Relaxed structures from a DFT study of F on S's site in free-standing monolayer WS2 (2H) under 4% biaxial tension

They can include metastable forms and reference structures, such as a clean host or a free molecule. Learned potentials proposed many of the starting structures, and made any amorphous part.

A slab (FS71W36, charge -1), relaxed in HSE06:
108
Lattice="19.7116 0 0 -9.8558 17.0708 0 0 0 19" pbc="T T F"
S 3.379 1.858 7.922
S 1.654 4.835 7.925
S 6.605 1.888 7.987
S 9.865 1.893 8.01
S 13.138 1.895 8.017
S 16.427 1.91 8.028
S 8.233 4.746 8.005
S 11.511 4.746 8.027
S 14.791 4.743 8.045
S 4.954 4.757 7.977
S -0.013 7.59 8.013
S 3.294 7.619 7.988
S 6.584 7.603 8.006
S 9.869 7.595 8.027
S 13.149 7.588 8.044
S -4.934 10.429 8.047
S -1.653 10.426 8.032
S 1.634 10.437 8.012
S 4.929 10.441 8.01
S 8.223 10.442 8.027
S 11.502 10.44 8.044
S -3.295 13.27 8.032
S -0.009 13.271 8.018
S 3.278 13.275 8.011
S 6.568 13.276 8.018
S 9.86 13.286 8.046
S -4.927 16.108 8.011
S -1.64 16.111 8.011
S 1.638 16.116 8.01
S 4.921 16.118 8.01
S 8.226 16.119 8.03
S 0.008 1.903 8.078
S -1.662 4.686 8.054
S -3.285 7.564 8.051
S -6.591 13.29 8.051
S -8.271 16.137 8.056
W 1.766 2.908 9.317
W 3.294 0.017 9.512
W 6.576 -0.001 9.519
W 4.956 2.841 9.48
W 8.223 2.844 9.52
W 11.497 2.841 9.535
W 14.767 2.836 9.548
W 0.014 5.684 9.515
W 3.295 5.714 9.48
W 6.582 5.697 9.508
W 9.862 5.692 9.536
W -1.639 8.529 9.549
W 1.645 8.538 9.52
W 4.931 8.543 9.52
W 8.217 8.541 9.537
W -0.003 11.378 9.538
W 3.281 11.38 9.528
W 6.566 11.382 9.536
W -4.93 14.232 9.548
W -1.645 14.223 9.537
W 1.637 14.221 9.53
W 4.919 14.221 9.529
W 8.197 14.218 9.549
W -0.001 17.066 9.527
W 3.276 17.065 9.529
W 6.557 17.064 9.534
W 19.648 0.009 9.584
W 18.039 2.79 9.583
W 13.145 5.687 9.556
W 16.436 5.665 9.574
W -4.924 8.53 9.564
W 11.502 8.538 9.555
W -6.574 11.388 9.564
W -3.287 11.379 9.555
W 9.855 11.387 9.557
W 11.481 14.249 9.574
F -0.504 1.614 10.931
S 3.243 1.942 10.969
S 6.569 1.901 11.029
S 9.851 1.892 11.045
S 1.661 4.674 10.967
S 4.926 4.74 10.999
S 8.209 4.742 11.038
S 0.016 7.57 11.042
S 3.288 7.58 11.029
S 6.568 7.583 11.038
S 1.644 10.426 11.046
S 4.921 10.43 11.046
S 3.278 13.274 11.046
S -4.931 16.144 11.041
S -1.646 16.125 11.045
S 1.636 16.117 11.046
S 4.914 16.115 11.047
S 13.123 1.883 11.055
S 16.379 1.874 11.071
S -1.594 4.705 11.07
S 11.493 4.735 11.059
S 14.779 4.727 11.077
S -3.273 7.575 11.077
S 9.852 7.585 11.059
S 13.141 7.584 11.075
S -4.927 10.433 11.076
S -1.637 10.429 11.064
S 8.205 10.432 11.06
S 11.496 10.435 11.076
S -6.574 13.296 11.076
S -3.284 13.283 11.063
S -0.001 13.276 11.052
S 6.55 13.27 11.056
S 9.841 13.283 11.078
S 8.17 16.097 11.071
S -8.218 16.188 11.067

A slab (FS71W36, charge -2, net moment 3 μB), relaxed in r2SCAN+rVV10:
108
Lattice="19.7807 0 0 -9.8903 17.1306 0 0 0 19" pbc="T T F"
S 16.406 1.878 7.931
S -1.665 4.839 7.931
S 3.301 1.918 8.015
S 6.595 1.905 8.017
S 9.883 1.902 8.012
S 13.158 1.897 7.994
S 1.668 4.718 8.032
S 4.943 4.761 8.036
S 8.234 4.763 8.023
S 11.524 4.762 8.008
S 14.814 4.771 7.988
S -3.306 7.642 7.994
S 0.011 7.61 8.018
S 3.298 7.598 8.038
S 6.589 7.615 8.035
S 9.881 7.619 8.023
S 13.176 7.624 8.008
S -4.948 10.476 8.012
S -1.642 10.471 8.013
S 1.656 10.463 8.027
S 4.949 10.466 8.037
S 8.239 10.472 8.035
S 11.531 10.473 8.023
S -6.594 13.322 8.017
S -3.292 13.322 8.012
S 0.007 13.319 8.017
S 3.305 13.319 8.027
S 6.607 13.33 8.038
S 9.887 13.324 8.036
S -8.253 16.168 8.016
S -4.942 16.176 8.008
S -1.644 16.175 8.012
S 1.65 16.172 8.013
S 4.953 16.171 8.018
S 8.286 16.183 8.031
S -0.031 1.922 8.089
W 17.987 2.938 9.385
W 3.3 -0.001 9.525
W 13.186 0.002 9.524
W 16.498 0.017 9.519
W 1.678 2.823 9.547
W 4.953 2.85 9.544
W 8.242 2.854 9.535
W 11.532 2.855 9.524
W 14.811 2.852 9.494
W -3.307 5.732 9.493
W -0.007 5.689 9.52
W 6.593 5.709 9.549
W 9.886 5.712 9.536
W 13.178 5.716 9.517
W -4.949 8.571 9.524
W -1.651 8.565 9.525
W 1.649 8.559 9.544
W 8.24 8.567 9.549
W 11.535 8.568 9.536
W -6.593 11.421 9.535
W -3.294 11.42 9.529
W 0.003 11.418 9.536
W 3.299 11.419 9.548
W 9.89 11.422 9.549
W -8.234 14.272 9.544
W -4.94 14.274 9.528
W -1.644 14.273 9.53
W 1.652 14.274 9.536
W 4.95 14.278 9.544
W -9.85 17.122 9.546
W -3.292 17.127 9.528
W 0.002 17.128 9.529
W 3.29 5.694 9.559
W 4.943 8.561 9.554
W 6.596 11.424 9.554
W 8.253 14.29 9.56
F 0.385 1.682 10.847
S 9.893 1.901 11.047
S 13.186 1.908 11.035
S 16.5 1.93 11.001
S -1.664 4.73 11.001
S 11.54 4.758 11.043
S 14.833 4.76 11.014
S -3.301 7.612 11.036
S -0.009 7.594 11.042
S 13.188 7.612 11.043
S -4.942 10.468 11.047
S -1.649 10.463 11.047
S -3.293 13.322 11.046
S -4.942 16.177 11.042
S -1.645 16.176 11.046
S 1.653 16.182 11.047
S 4.957 16.197 11.042
S 3.317 1.889 11.056
S 6.603 1.894 11.052
S 1.619 4.716 11.057
S 4.947 4.75 11.068
S 8.246 4.754 11.058
S 3.29 7.605 11.069
S 6.594 7.612 11.068
S 9.893 7.612 11.058
S 1.645 10.465 11.06
S 4.944 10.469 11.069
S 8.244 10.469 11.068
S 11.544 10.468 11.058
S -6.581 13.32 11.052
S 0.001 13.323 11.051
S 3.298 13.328 11.06
S 6.598 13.334 11.069
S 9.899 13.326 11.068
S -8.22 16.17 11.055
S 8.263 16.226 11.057

A slab (FS71W36, charge -2, net moment 1 μB), relaxed in r2SCAN+rVV10:
108
Lattice="19.7807 0 0 -9.8903 17.1306 0 0 0 19" pbc="T T F"
S 16.409 1.878 7.928
S -1.664 4.837 7.928
S 3.304 1.917 8.013
S 6.597 1.904 8.016
S 9.885 1.901 8.012
S 13.161 1.896 7.993
S 1.669 4.717 8.032
S 4.945 4.761 8.037
S 8.235 4.762 8.024
S 11.524 4.762 8.007
S 14.815 4.77 7.986
S -3.304 7.64 7.994
S 0.013 7.608 8.018
S 3.3 7.597 8.041
S 6.59 7.614 8.039
S 9.881 7.619 8.025
S 13.177 7.625 8.007
S -4.946 10.475 8.012
S -1.639 10.469 8.013
S 1.659 10.461 8.03
S 4.951 10.465 8.041
S 8.24 10.472 8.039
S 11.532 10.473 8.025
S -6.592 13.321 8.016
S -3.289 13.32 8.011
S 0.011 13.317 8.018
S 3.309 13.318 8.03
S 6.61 13.329 8.041
S 9.888 13.323 8.037
S -8.25 16.166 8.013
S -4.938 16.175 8.005
S -1.641 16.174 8.011
S 1.653 16.171 8.013
S 4.956 16.17 8.018
S 8.289 16.182 8.032
S -0.026 1.919 8.082
W 17.993 2.936 9.377
W 13.189 0.002 9.524
W 16.499 0.021 9.519
W 1.679 2.818 9.545
W 4.955 2.85 9.543
W 14.816 2.85 9.492
W 8.244 2.853 9.535
W 11.534 2.856 9.523
W -3.302 5.73 9.492
W -0.01 5.686 9.519
W 9.887 5.711 9.537
W 13.178 5.716 9.515
W -4.948 8.57 9.523
W -1.649 8.563 9.524
W 1.65 8.556 9.546
W 11.537 8.568 9.537
W -6.591 11.419 9.535
W -3.292 11.418 9.529
W 0.005 11.416 9.537
W -8.232 14.27 9.543
W -4.937 14.273 9.527
W -1.641 14.271 9.53
W 1.655 14.274 9.537
W 4.954 14.279 9.546
W -9.843 17.123 9.545
W -6.588 17.128 9.521
W -3.29 17.125 9.527
W 0.005 17.127 9.529
W 3.291 5.691 9.561
W 6.593 5.708 9.552
W 4.944 8.56 9.558
W 8.241 8.566 9.552
W 3.301 11.418 9.551
W 6.598 11.424 9.558
W 9.892 11.422 9.552
W 8.256 14.29 9.561
F 0.388 1.681 10.848
S 9.895 1.9 11.046
S 13.189 1.908 11.034
S 16.506 1.935 10.996
S -1.664 4.724 10.996
S 11.543 4.758 11.042
S 14.836 4.759 11.011
S -3.3 7.609 11.034
S -0.009 7.591 11.042
S 13.19 7.61 11.043
S -4.94 10.466 11.046
S -1.647 10.461 11.047
S -3.29 13.321 11.045
S -4.94 16.176 11.04
S -1.643 16.175 11.045
S 1.656 16.182 11.047
S 4.961 16.198 11.042
S 3.32 1.886 11.054
S 6.605 1.893 11.051
S 1.617 4.713 11.056
S 4.948 4.747 11.069
S 8.247 4.753 11.059
S 3.29 7.602 11.072
S 6.595 7.61 11.071
S 9.895 7.611 11.059
S 1.646 10.463 11.061
S 4.946 10.468 11.072
S 8.246 10.469 11.071
S 11.546 10.467 11.059
S -6.578 13.319 11.051
S 0.004 13.322 11.052
S 3.301 13.328 11.061
S 6.601 13.336 11.072
S 9.902 13.327 11.07
S -8.216 16.169 11.054
S 8.266 16.23 11.056

A slab (FS71W36, charge -2, net moment 1 μB), relaxed in r2SCAN+rVV10:
108
Lattice="19.7807 0 0 -9.8903 17.1306 0 0 0 19" pbc="T T F"
S 16.421 1.883 7.925
S 8.195 16.132 7.926
S 3.299 1.941 8.027
S 6.603 1.906 8.003
S 9.888 1.902 7.994
S 13.167 1.898 7.978
S 1.683 4.736 8.027
S -1.635 4.797 7.956
S 4.96 4.768 8.011
S 8.251 4.763 8
S 11.542 4.761 7.991
S 14.836 4.763 7.983
S -3.291 7.624 7.989
S 0.011 7.602 8.009
S 3.303 7.617 8.005
S 6.602 7.619 8
S 9.897 7.618 7.997
S 13.194 7.618 7.994
S -4.941 10.472 7.998
S -1.645 10.466 7.999
S 1.647 10.464 8
S 4.942 10.466 7.996
S 8.245 10.47 7.993
S 11.546 10.473 7.995
S -6.582 13.323 7.99
S -3.297 13.326 7.999
S -0.007 13.319 7.997
S 3.284 13.313 7.99
S 6.579 13.308 7.981
S 9.893 13.323 7.987
S -8.208 16.173 7.96
S -4.949 16.194 8.009
S -1.652 16.178 7.999
S 1.635 16.172 7.989
S 4.919 16.163 7.975
S 0.011 1.91 8.12
W 18.015 2.866 9.407
W 9.832 17.025 9.414
W 3.298 0.024 9.532
W 6.599 0.002 9.523
W 14.821 2.842 9.49
W 4.971 2.862 9.533
W 8.252 2.858 9.518
W 11.539 2.854 9.509
W -3.288 5.716 9.495
W 0.022 5.697 9.532
W 3.314 5.724 9.534
W 6.61 5.72 9.523
W 9.9 5.714 9.515
W 13.193 5.71 9.507
W -4.937 8.566 9.515
W -1.646 8.562 9.517
W 1.653 8.567 9.524
W 4.952 8.57 9.52
W 8.25 8.572 9.516
W 11.547 8.57 9.514
W -6.589 11.427 9.515
W -3.293 11.421 9.517
W -0.001 11.418 9.518
W 3.294 11.418 9.516
W 6.592 11.42 9.511
W 9.893 11.425 9.509
W -8.232 14.282 9.496
W -4.945 14.278 9.517
W -1.65 14.275 9.518
W 1.643 14.271 9.512
W 4.934 14.267 9.501
W 8.223 14.271 9.494
W -0.002 17.128 9.514
W 3.285 17.125 9.5
W 6.581 17.119 9.477
W 1.716 2.889 9.607
S 6.618 1.905 11.044
S 9.898 1.902 11.033
S 13.187 1.897 11.022
S 16.497 1.884 10.996
F 0.505 2.167 11.022
S -1.641 4.698 10.998
S 4.97 4.772 11.047
S 8.258 4.763 11.038
S 11.55 4.758 11.029
S 14.846 4.75 11.013
S -3.291 7.605 11.032
S 0.001 7.609 11.039
S 3.309 7.63 11.045
S 6.606 7.625 11.039
S 9.9 7.619 11.033
S 13.195 7.611 11.03
S -4.943 10.47 11.034
S -1.647 10.465 11.037
S 1.648 10.471 11.04
S 4.947 10.474 11.035
S 8.247 10.477 11.031
S 11.542 10.476 11.031
S -6.598 13.334 11.032
S -3.298 13.325 11.036
S -0.002 13.322 11.035
S 3.293 13.323 11.03
S 6.587 13.327 11.024
S 9.89 13.337 11.014
S -8.29 16.217 11
S -4.946 16.181 11.039
S -1.645 16.176 11.039
S 1.648 16.176 11.029
S 4.94 16.177 11.009
S 8.228 16.197 11.004
S 3.362 1.908 11.074
S 1.682 4.804 11.075

A slab (FS71W36, charge +1), relaxed in HSE06:
108
Lattice="19.7116 0 0 -9.8558 17.0708 0 0 0 19" pbc="T T F"
S -0.004 1.894 7.98
S 3.279 1.927 7.966
S 6.565 1.902 7.988
S 9.853 1.9 7.991
S 13.14 1.902 7.988
S 16.425 1.927 7.966
S -1.673 4.722 7.967
S 1.666 4.721 7.966
S 4.932 4.744 7.993
S 8.212 4.743 7.994
S 11.494 4.743 7.995
S 14.774 4.744 7.994
S -3.293 7.579 7.989
S -0.003 7.569 7.981
S 3.287 7.579 7.988
S 6.571 7.585 7.994
S 9.853 7.585 7.998
S 13.135 7.585 7.995
S -4.935 10.428 7.992
S -1.648 10.425 7.985
S 1.642 10.425 7.984
S 4.929 10.428 7.991
S 8.212 10.428 7.995
S 11.494 10.428 7.995
S -6.581 13.274 7.989
S -3.294 13.276 7.985
S -0.003 13.275 7.985
S 3.288 13.276 7.985
S 6.575 13.274 7.988
S 9.853 13.267 7.994
S -8.245 16.106 7.967
S -4.945 16.128 7.981
S -1.649 16.125 7.985
S 1.643 16.125 7.985
S 4.939 16.128 7.981
S 8.239 16.106 7.966
W 3.25 0.016 9.484
W 6.559 0.004 9.5
W 9.853 0 9.503
W 13.146 0.004 9.5
W 16.455 0.016 9.484
W 1.642 2.845 9.468
W 4.92 2.846 9.509
W 8.208 2.845 9.51
W 11.498 2.845 9.51
W 14.785 2.846 9.509
W 18.061 2.845 9.468
W -0.003 5.651 9.485
W 3.282 5.682 9.509
W 6.57 5.69 9.514
W 9.853 5.688 9.515
W 13.136 5.69 9.515
W 16.423 5.683 9.51
W -1.647 8.523 9.501
W 1.641 8.523 9.5
W 4.926 8.53 9.509
W 8.21 8.533 9.515
W 11.496 8.534 9.515
W 14.78 8.53 9.511
W -3.289 11.378 9.504
W -0.003 11.374 9.5
W 3.284 11.378 9.503
W 6.571 11.379 9.51
W 9.853 11.376 9.515
W 13.135 11.38 9.51
W -4.94 14.228 9.501
W -1.649 14.226 9.5
W 1.643 14.226 9.5
W 4.934 14.228 9.5
W 8.215 14.226 9.509
W 11.491 14.226 9.509
W 9.852 17.064 9.468
F -0.005 1.894 10.696
S 3.248 1.901 11.007
S 6.562 1.893 11.024
S 9.852 1.893 11.025
S 13.143 1.893 11.025
S 16.456 1.901 11.008
S -1.634 4.708 11.008
S 1.628 4.707 11.007
S 4.924 4.74 11.029
S 8.21 4.738 11.032
S 11.495 4.738 11.033
S 14.781 4.74 11.03
S -3.284 7.581 11.025
S -0.003 7.556 11.008
S 3.278 7.581 11.024
S 6.566 7.586 11.032
S 9.853 7.585 11.034
S 13.14 7.586 11.033
S -4.929 10.431 11.026
S -1.644 10.424 11.018
S 1.638 10.424 11.018
S 4.923 10.431 11.025
S 8.209 10.431 11.032
S 11.497 10.431 11.033
S -6.575 13.281 11.025
S -3.293 13.28 11.018
S -0.003 13.275 11.016
S 3.287 13.28 11.018
S 6.568 13.28 11.025
S 9.853 13.276 11.03
S -8.238 16.146 11.008
S -4.956 16.135 11.007
S -1.652 16.122 11.018
S 1.646 16.122 11.018
S 4.95 16.135 11.008
S 8.232 16.146 11.008

A slab (FS71W36, net moment 1 μB), relaxed in HSE06:
108
Lattice="19.7116 0 0 -9.8558 17.0708 0 0 0 19" pbc="T T F"
S 3.361 1.866 7.927
S 1.654 4.823 7.927
S 6.599 1.887 7.99
S 9.863 1.893 8.012
S 13.138 1.897 8.016
S 16.424 1.915 8.015
S -1.671 4.697 8.032
S 8.229 4.745 8.005
S 11.506 4.745 8.024
S 14.783 4.744 8.037
S 4.95 4.755 7.98
S -3.29 7.572 8.041
S -0.016 7.582 8.018
S 3.291 7.616 7.99
S 6.581 7.599 8.006
S 9.865 7.592 8.025
S 13.143 7.587 8.038
S -4.935 10.428 8.042
S -1.653 10.426 8.03
S 1.634 10.434 8.014
S 4.929 10.441 8.012
S 8.219 10.437 8.024
S 11.5 10.434 8.038
S -6.586 13.28 8.041
S -3.296 13.271 8.03
S -0.009 13.272 8.021
S 3.279 13.275 8.013
S 6.569 13.274 8.017
S 9.858 13.275 8.037
S -8.266 16.12 8.032
S -4.94 16.111 8.018
S -1.645 16.114 8.014
S 1.638 16.118 8.013
S 4.924 16.12 8.009
S 8.228 16.11 8.015
S 0.017 1.907 8.071
W 1.77 2.918 9.367
W 3.264 0.01 9.519
W 6.569 0.002 9.523
W 16.425 -0.001 9.523
W 4.951 2.843 9.487
W 8.219 2.844 9.521
W 11.498 2.843 9.536
W 14.773 2.839 9.544
W -0.002 5.667 9.519
W 3.295 5.712 9.487
W 6.58 5.696 9.512
W 9.859 5.69 9.536
W -1.646 8.528 9.546
W 1.644 8.533 9.523
W 4.93 8.541 9.521
W 8.215 8.538 9.536
W -0.005 11.376 9.539
W 3.281 11.38 9.53
W 6.568 11.381 9.536
W -4.936 14.226 9.547
W -1.649 14.224 9.539
W 1.638 14.223 9.533
W 4.923 14.222 9.53
W 8.202 14.219 9.544
W -0.003 17.067 9.53
W 3.28 17.068 9.529
W 18.042 2.81 9.551
W 13.14 5.688 9.552
W 16.429 5.673 9.561
W 11.499 8.536 9.553
W 14.783 8.529 9.558
W -3.289 11.378 9.552
W 9.854 11.38 9.553
W 13.135 11.383 9.559
W 11.485 14.237 9.561
W 9.812 17.065 9.551
F -0.385 1.674 10.849
S 3.266 1.93 10.988
S 6.568 1.902 11.032
S 9.851 1.894 11.047
S 1.662 4.707 10.987
S 4.928 4.742 11.007
S 8.208 4.741 11.041
S 0.008 7.565 11.042
S 3.289 7.582 11.032
S 6.567 7.583 11.041
S 1.642 10.424 11.048
S 4.923 10.43 11.047
S 3.281 13.275 11.048
S -4.943 16.141 11.042
S -1.65 16.126 11.048
S 1.639 16.12 11.048
S 4.926 16.121 11.043
S 13.13 1.887 11.054
S 16.403 1.881 11.057
S -1.618 4.702 11.059
S 11.492 4.736 11.06
S 14.778 4.731 11.07
S -3.28 7.577 11.072
S 9.85 7.584 11.059
S 13.138 7.583 11.073
S -4.929 10.431 11.073
S -1.641 10.427 11.064
S 8.205 10.429 11.06
S 11.494 10.431 11.073
S -6.577 13.287 11.073
S -3.289 13.281 11.064
S -0.003 13.276 11.054
S 6.556 13.273 11.055
S 9.844 13.278 11.071
S 8.188 16.111 11.057
S -8.235 16.164 11.059

A slab (FS71W36, net moment 1 μB), relaxed in HSE06:
108
Lattice="19.7116 0 0 -9.8558 17.0708 0 0 0 19" pbc="T T F"
S -0.002 1.896 7.985
S 3.287 1.925 7.965
S 6.57 1.902 7.991
S 9.854 1.901 7.994
S 13.14 1.904 7.993
S 16.414 1.916 7.969
S -1.67 4.744 7.966
S 1.668 4.729 7.967
S 4.935 4.745 7.998
S 8.213 4.745 7.999
S 11.494 4.745 7.999
S 14.774 4.751 7.994
S -3.292 7.59 7.989
S 0.001 7.579 7.984
S 3.289 7.583 7.993
S 6.573 7.586 8
S 9.855 7.587 8.002
S 13.136 7.589 7.999
S -4.93 10.432 7.993
S -1.644 10.431 7.989
S 1.644 10.43 7.989
S 4.931 10.429 7.996
S 8.214 10.429 8
S 11.497 10.429 8
S -6.572 13.272 7.99
S -3.287 13.277 7.988
S 0 13.277 7.988
S 3.287 13.276 7.99
S 6.578 13.274 7.996
S 9.86 13.266 7.997
S -8.231 16.099 7.967
S -4.936 16.128 7.983
S -1.645 16.125 7.988
S 1.642 16.124 7.99
S 4.933 16.124 7.984
S 8.23 16.104 7.971
W 3.261 0.018 9.484
W 6.566 0.004 9.501
W 9.854 0.001 9.506
W 13.146 0 9.502
W 16.445 0.007 9.486
W 4.924 2.844 9.509
W 8.21 2.846 9.511
W 11.496 2.847 9.511
W 1.659 2.852 9.468
W 14.786 2.853 9.508
W 18.049 2.863 9.452
W -3.29 5.696 9.506
W 0.006 5.663 9.484
W 3.283 5.684 9.51
W 6.572 5.691 9.516
W 9.854 5.691 9.517
W 13.137 5.693 9.514
W -4.929 8.538 9.511
W -1.645 8.531 9.501
W 1.642 8.531 9.502
W 4.928 8.532 9.513
W 8.213 8.534 9.518
W 11.497 8.535 9.517
W -6.57 11.381 9.512
W -3.286 11.381 9.505
W 0 11.379 9.503
W 3.285 11.379 9.507
W 6.573 11.378 9.513
W 9.856 11.377 9.516
W -8.209 14.221 9.508
W -4.934 14.226 9.501
W -1.645 14.227 9.503
W 1.643 14.226 9.504
W 4.93 14.23 9.503
W 8.224 14.227 9.511
W 9.864 17.048 9.461
F 0.027 1.895 10.68
S 3.256 1.9 11.008
S 6.565 1.892 11.024
S 9.854 1.895 11.025
S 13.145 1.896 11.02
S 16.455 1.905 10.997
S -1.634 4.717 10.996
S 1.63 4.713 11.008
S 4.926 4.739 11.027
S 8.212 4.74 11.032
S 11.497 4.74 11.031
S 14.786 4.746 11.025
S -3.283 7.588 11.023
S 0 7.564 11.006
S 3.279 7.584 11.024
S 6.568 7.586 11.033
S 9.855 7.587 11.035
S 13.142 7.589 11.031
S -4.924 10.435 11.026
S -1.641 10.429 11.018
S 1.64 10.428 11.019
S 4.926 10.432 11.026
S 8.211 10.432 11.033
S 11.501 10.432 11.032
S -6.567 13.28 11.025
S -3.288 13.281 11.018
S -0.001 13.277 11.018
S 3.287 13.28 11.02
S 6.572 13.282 11.022
S 9.862 13.277 11.028
S -8.228 16.143 11.002
S -4.948 16.135 11.005
S -1.648 16.123 11.018
S 1.645 16.123 11.018
S 4.946 16.133 11.009
S 8.234 16.145 11.003

A slab (FS71W36, charge -1, net moment 2 μB), relaxed in HSE06:
108
Lattice="19.7116 0 0 -9.8558 17.0708 0 0 0 19" pbc="T T F"
S 3.367 1.865 7.932
S 1.656 4.828 7.932
S 6.601 1.887 7.993
S 9.864 1.894 8.011
S 13.138 1.898 8.016
S 16.422 1.913 8.017
S -1.668 4.701 8.037
S 8.228 4.746 8.007
S 11.506 4.745 8.023
S 14.785 4.746 8.037
S 4.95 4.755 7.987
S -3.288 7.573 8.041
S -0.012 7.583 8.023
S 3.292 7.618 7.994
S 6.582 7.598 8.007
S 9.866 7.593 8.024
S 13.145 7.589 8.037
S -4.932 10.43 8.04
S -1.652 10.427 8.03
S 1.635 10.433 8.014
S 4.93 10.44 8.011
S 8.22 10.437 8.024
S 11.502 10.434 8.037
S -6.583 13.282 8.041
S -3.294 13.271 8.03
S -0.008 13.272 8.019
S 3.278 13.275 8.011
S 6.571 13.274 8.017
S 9.86 13.276 8.037
S -8.261 16.121 8.037
S -4.937 16.114 8.022
S -1.645 16.115 8.014
S 1.637 16.117 8.011
S 4.923 16.119 8.007
S 8.226 16.11 8.018
S 0.031 1.914 8.086
W 1.792 2.931 9.378
W 3.269 0.013 9.522
W 6.572 0.002 9.524
W 4.955 2.84 9.491
W 8.221 2.845 9.521
W 11.497 2.844 9.531
W 14.774 2.841 9.541
W 18.039 2.812 9.549
W 0.003 5.67 9.523
W 3.295 5.716 9.491
W 6.581 5.696 9.513
W 9.859 5.692 9.533
W 13.141 5.689 9.548
W -1.645 8.53 9.545
W 1.645 8.536 9.524
W 4.932 8.542 9.521
W 8.216 8.537 9.533
W 11.5 8.536 9.548
W -3.288 11.379 9.549
W -0.004 11.377 9.536
W 3.282 11.38 9.527
W 6.569 11.38 9.532
W 9.855 11.38 9.549
W -4.933 14.226 9.545
W -1.647 14.224 9.536
W 1.637 14.222 9.528
W 4.921 14.223 9.525
W 8.205 14.219 9.542
W -0.002 17.068 9.527
W 3.28 17.066 9.524
W 6.565 17.067 9.521
W 9.813 17.06 9.549
W 16.43 5.676 9.559
W -4.927 8.531 9.555
W -6.573 11.383 9.555
W 11.488 14.235 9.559
F -0.383 1.676 10.841
S 3.274 1.928 10.995
S 6.574 1.901 11.031
S 9.854 1.894 11.042
S 13.129 1.887 11.046
S 1.665 4.716 10.995
S 4.931 4.743 11.007
S 8.21 4.742 11.037
S 0.01 7.569 11.04
S 3.291 7.587 11.032
S 6.569 7.584 11.037
S 1.643 10.427 11.044
S 4.925 10.431 11.042
S -0.001 13.277 11.048
S 3.28 13.276 11.041
S 6.556 13.272 11.047
S -4.938 16.14 11.04
S -1.647 16.126 11.044
S 1.639 16.119 11.041
S 4.924 16.12 11.036
S 16.401 1.879 11.051
S -1.618 4.703 11.055
S 11.493 4.736 11.053
S 14.779 4.733 11.064
S -3.279 7.579 11.068
S 9.853 7.585 11.054
S 13.139 7.585 11.066
S -4.927 10.432 11.067
S -1.64 10.429 11.059
S 8.206 10.43 11.053
S 11.496 10.431 11.066
S -6.574 13.286 11.068
S -3.286 13.281 11.059
S 9.846 13.277 11.065
S 8.186 16.109 11.052
S -8.234 16.163 11.055

A slab (FS71W36, charge +1), relaxed in rev-vdW-DF2:
108
Lattice="19.801 0 0 -9.9005 17.1482 0 0 0 19" pbc="T T F"
S 3.3 1.937 7.949
S 16.502 1.937 7.949
S -1.677 4.747 7.949
S 1.677 4.747 7.949
S -8.278 16.18 7.949
S 8.279 16.18 7.949
S 0 1.905 7.96
S 6.598 1.914 7.973
S 9.9 1.911 7.975
S 13.203 1.914 7.972
S 4.959 4.768 7.978
S 8.252 4.767 7.98
S 11.548 4.767 7.98
S 14.842 4.768 7.977
S -3.307 7.615 7.972
S 0 7.606 7.963
S 3.307 7.615 7.972
S 6.605 7.621 7.98
S 9.9 7.621 7.983
S 13.196 7.621 7.98
S -4.955 10.477 7.975
S -1.653 10.474 7.968
S 1.652 10.474 7.968
S 4.955 10.477 7.975
S 8.253 10.476 7.98
S 11.548 10.476 7.98
S -6.609 13.335 7.973
S -3.306 13.338 7.969
S 0 13.337 7.968
S 3.306 13.338 7.968
S 6.609 13.335 7.972
S 9.901 13.327 7.978
S -4.963 16.203 7.964
S -1.654 16.2 7.969
S 1.654 16.2 7.969
S 4.963 16.203 7.963
W 3.27 0.018 9.481
W 6.592 0.006 9.5
W 9.901 0.002 9.504
W 13.21 0.006 9.5
W 16.532 0.018 9.48
W -1.651 2.859 9.464
W 1.652 2.859 9.464
W 4.946 2.862 9.51
W 8.249 2.861 9.511
W 11.553 2.861 9.51
W 14.855 2.862 9.509
W 0 5.68 9.48
W 3.302 5.71 9.509
W 6.604 5.718 9.516
W 9.901 5.717 9.517
W 13.197 5.718 9.515
W 16.499 5.71 9.509
W -1.651 8.563 9.5
W 1.651 8.563 9.499
W 4.952 8.571 9.51
W 8.251 8.574 9.516
W 11.55 8.574 9.516
W 14.849 8.571 9.51
W -3.302 11.431 9.504
W 0 11.428 9.5
W 3.302 11.431 9.503
W 6.604 11.432 9.51
W 9.9 11.428 9.516
W 13.197 11.432 9.511
W -4.96 14.294 9.5
W -1.654 14.292 9.5
W 1.654 14.292 9.5
W 4.96 14.294 9.499
W 8.256 14.291 9.509
W 11.545 14.291 9.51
W -9.9 17.146 9.465
F 0 1.906 10.713
S 3.264 1.912 11.02
S 6.595 1.904 11.041
S 9.901 1.904 11.042
S 13.207 1.904 11.04
S 16.537 1.912 11.02
S -1.638 4.729 11.02
S 1.638 4.729 11.02
S 4.95 4.764 11.046
S 8.251 4.762 11.05
S 11.55 4.762 11.05
S 14.851 4.763 11.046
S -3.296 7.617 11.04
S 0 7.591 11.022
S 3.296 7.617 11.04
S 6.599 7.623 11.05
S 13.202 7.622 11.05
S -4.949 10.48 11.042
S -1.649 10.472 11.033
S 1.649 10.472 11.033
S 4.949 10.48 11.041
S 8.249 10.48 11.05
S 11.552 10.48 11.05
S -6.602 13.343 11.041
S -3.305 13.342 11.033
S 0 13.337 11.031
S 3.306 13.342 11.033
S 6.602 13.343 11.04
S 9.9 13.337 11.047
S -8.274 16.223 11.021
S -4.977 16.211 11.023
S -1.656 16.197 11.034
S 1.657 16.197 11.033
S 4.977 16.211 11.022
S 8.274 16.223 11.02
S 9.9 7.621 11.051
